Computed values

Formula  Space group  System  Method  Remark  Result
Ir(111) slab with a p(2×2) array of O adatoms in threefold fcc positions (¼ monolayer)  -  Cl atom (bonded to Al) of intact adsorbed AlMeCl2, surface coverage 0.98 nm⁻²  PBEsol ΔSCF on r²SCAN+rVV10 geometries  not checked against measurements; at best metastable, as a reacted form is lower  core-level Cl 2p3/2 binding-energy shift (relative to Cl bonded to Al in gaseous AlMeCl2, after adding the adsorbate-free surface's work function) -2.12 eV
six-coordinate site of α-AlF$_{3}$(01$\bar{1}$2)  -  reaction Al* + 3 F* + Hacac(g) → Al vacancy + AlF2(acac)(g) + HF(g) at a top Al atom (originally bonded to 6 F), 1.92 nm² supercell  RPBE//r²SCAN+rVV10  r2SCAN+rVV10 missed its lab check on which materials etch  overall reaction energy, normalized per atom removed 2.43 eV
gaseous RhH(CH2CHCH2)Br(CO)2  -  -  ωB97X-D3(BJ)  -  electric dipole moment 5.33 D
fluorinated bixbyite In2O3(111), with 3.4 F per nm²  -  ligand transfer F* + AlH(CH3)2 → H* + AlF(CH3)2, which hands H to a top In atom (originally bonded to 3 O and 3 F), 1.78 nm² cell  r²SCAN+rVV10  not checked against measurements; the reagent may bind far more strongly at the surface's O  adsorption energy E$_{ads}$ prior to reaction, with negative values for exothermic adsorption -2.48 eV
HfO2  Pca21  F on O's site next to Y on Hf's site, in its lowest form at each charge  HSE06  not checked against measurements  ΔE^f (q = -2, E$_{F}$ = E$_{v}$, hydrostatic, ΔV/V$_{0}$ = -1.5%) 230 meV; ΔE^f (q = -2, E$_{F}$ = E$_{v}$, hydrostatic, ΔV/V$_{0}$ = +1.5%) -225 meV; formation enthalpy change of the defect in charge state -2 with -2% equibiaxial strain in the (001) plane, Fermi energy at the valence-band edge 119 meV; formation enthalpy change of the defect in charge state -2 with +2% equibiaxial strain in the (001) plane, Fermi energy at the valence-band edge -250 meV; ΔE^f (q = -2, E$_{F}$ = E$_{v}$, σ ∥ [100], ε = -1%) -3 meV; ΔE^f (q = -2, E$_{F}$ = E$_{v}$, σ ∥ [100], ε = +1%) -8 meV
hexagonal Ti$_{2}$AlN  P6$_{3}$/mmc, no. 194  manganese incorporated on the aluminum sublattice  RPBE on r²SCAN geometries  not checked against measurements  Mn impurity formation energy, referenced to bulk Mn and bulk Al 1.12 eV
wurtzite AlN  P63mc  Mg on Al's site next to Zn on Al's site, charge +1, spin 3/2, about C1 symmetry, nucleus: Al with 4 N at 1.87 to 1.91 Å, 1.91 Å from the atom with the most spin  DD-PBE0 on HSE06 geometries  the ground state is unsure  e²qQ/h of ²⁷Al 5.42 MHz; Voronoi atomic spin population ρ -0.003 electrons
rock salt Zn0.67Mg0.33O with Ge on 4.17% of the cation sites and compensating vacancies on 4.17% of the cation sites  -  stress-free, one quasi-random Zn28Mg16Ge2O48 cell  r²SCAN  the same calculation in HSE06 missed its lab check  calculated energy gap (counting any defect levels) 2.4 eV
a-Ga-Zn-O (cation ratio Ga:Zn = 1:1)  -  36 Zn atoms, defect-free quenched configuration #3  r²SCAN with semicore states  such values missed their lab check; a learned potential made the glass  mean absolute C_Q(⁶⁷Zn) (all sites) 23.9 MHz; ⁶⁷Zn QCC C_Q (mean magnitude over the 31 atoms with oxygen coordination number 4) 23.2 MHz; ⁶⁷Zn QCC C_Q (mean magnitude over the 3 atoms with oxygen coordination number 5) 12.3 MHz
oxygen vacancy with incorporated nitrogen near the interface between amorphous HfO$_{2}$ and the amorphous In$_{3}$GaZn$_{2}$O$_{8}$ beneath it  -  0.5 Å deep in a-In$_{3}$GaZn$_{2}$O$_{8}$, measured from interface 2  TASK  one site in one model; a metastable level in HSE06; the glass itself may hold the carrier; the defect moves or rebonds away from this site; includes a wider rearrangement of the stack; the same calculation in HSE06 missed its lab check  (+5/+4) charge transition level above the a-In$_{3}$GaZn$_{2}$O$_{8}$ VBM 1.11 eV; (+3/+2) charge transition level above the a-In$_{3}$GaZn$_{2}$O$_{8}$ VBM 0.53 eV; (+2/+1) charge transition level above the a-In$_{3}$GaZn$_{2}$O$_{8}$ VBM 0.32 eV
otherwise bare GaP(110) surface  -  reaction CH3* + H* → CH4(g) (recombinative desorption) at two bonded surface atoms (Ga-CH3 and P-H), cell area 1.25 nm²  HSE06-D3(BJ)//r²SCAN+rVV10  its k-points omit Γ, so the gap may be too wide  calculated band gap of the thin slab before the reaction step (surface states included) 2.38 eV; vacuum-referenced highest occupied level of the unreacted slab -5.88 eV; position of the initial slab's lowest empty electronic state relative to E$_{vac}$ -3.49 eV; calculated band gap of the thin slab at the transition state (surface states included) 2.40 eV; calculated energy gap of the reacted thin slab including surface states once any gaseous product has left 2.34 eV; post-reaction HOMO level of the slab relative to E$_{vac}$ (any gaseous by-product removed) -6.03 eV
Te-doped AlSb (F-43m, 5.4×10²⁰ cm⁻³, 3.12% of Sb sites substituted)  -  neutral dopant in a periodic supercell, lattice parameters fixed at undoped r2SCAN+rVV10 values, -43m site symmetry  r²SCAN  not checked against measurements  mean bond distance between the tellurium atom and its first neighbours 2.756 angstrom; off-site displacement of the tellurium atom 0.00 angstrom; mean nearest-neighbour distance at the substitution site in the pristine host 2.667 angstrom
substitutional silver on an niobium site in a-NbN  -  unweighted average over sites  r²SCAN  not checked against measurements; a learned potential made the glass; only 2 sites gave a value; sites were chosen for an easy hop of the host's atom  binding energy with an adjacent niobium vacancy, positive when binding is favorable 0.26 eV
a-Al$_{2}$O$_{3}$ on a-InGaZnO$_{4}$  -  O atom (bonded to 3 Al at 1.81 to 1.88 Å; 4.8 Å into the amorphous Al2O3 from the interface) in a stack  HSE06 ΔSCF  atoms' shifts narrowly missed their lab check; one small model of the interface  E$_{B}$ − ⟨E$_{B}$⟩ for O 1s (average taken inside the amorphous Al$_{2}$O$_{3}$) -0.48 eV
wurtzite gallium nitride  P6$_{3}$mc, no. 186  manganese incorporated on the gallium sublattice complexed with interstitial lithium, charge +1, spin 2, about C1 symmetry, nucleus: Ga with 4 N at 1.93 to 1.99 Å, 3.06 Å from the atom with the most spin  DD-PBE0 on HSE06 geometries  the isotropic part lacks core polarization  gallium-69 contact hyperfine constant 15.8 MHz; dipolar hyperfine coupling T(⁶⁹Ga) (A∥ = A$_{iso}$ + 2T) 1.09 MHz
amorphous In-Zn oxide (In:Zn = 1:2)  -  O atom (bonded to 3 In; 3.59 Å from the defect) at an O vacancy (charge 0; the missing O was bonded to 2 In and 2 Zn; nearest metals In at 1.5 Å, Zn at 1.9 Å, Zn at 2.4 Å, In at 2.5 Å and Zn at 2.9 Å)  r²SCAN  such values missed their lab check; a learned potential made the glass; includes a lasting rearrangement of the glass  ¹⁷O quadrupole coupling constant (C_Q) 4.62 MHz; asymmetry parameter η of the electric field gradient tensor 0.32